[derived from Berry phases under strain for piezoelectricity (r²SCAN+U, with HSE06's ε∞)] AlCrO₂(OH)₂ in #6: sensing figure of a clamped film = 8.1 GV/m